r²SCAN gives TiV2C (space group Cmcm) a DOS at the Fermi level of 0.69 per eV per atom. r²SCAN gives trigonal Al2 La2 Ni1 Pd3 (space group P3m1, trigonal) a DOS at the Fermi level of 0.54 per eV per atom. r²SCAN gives rhombohedral Am1 O4 Yb1 (space group R3̄m, rhombohedral) a DOS at the Fermi level of 0.28 per eV per atom. r²SCAN gives orthorhombic B3 Fe8 Si2 (space group Pmmn, orthorhombic) a DOS at the Fermi level of 0.45 per eV per atom. r²SCAN predicts that tetragonal Ga1 Si3 Sr2 Zn4 (space group P4̄m2, tetragonal) has a DOS at the Fermi level of 0.23 per eV per atom. r²SCAN predicts that orthorhombic In4 Sc3 Y1 (space group Pmma, orthorhombic) has a DOS at the Fermi level of 0.41 per eV per atom. r²SCAN gives orthorhombic Ag5 La6 Rh1 (space group Cmmm, orthorhombic) a DOS at the Fermi level of 0.89 per eV per atom. r²SCAN gives tetragonal Ba2 Pd1 Zn7 (space group P4̄m2, tetragonal) a DOS at the Fermi level of 0.59 per eV per atom. r²SCAN gives Sc4AgIn (space group C2/m) a DOS at the Fermi level of 0.48 per eV per atom. r²SCAN gives orthorhombic Ag1 Cu8 (space group Immm, orthorhombic) a DOS at the Fermi level of 0.28 per eV per atom. r²SCAN predicts that tetragonal Pd1 Zn4 Zr5 (space group P4/mmm, tetragonal) has a DOS at the Fermi level of 0.43 per eV per atom. r²SCAN gives orthorhombic Co1 N3 Sr1 (space group Cmcm, orthorhombic) a DOS at the Fermi level of 0.17 per eV per atom.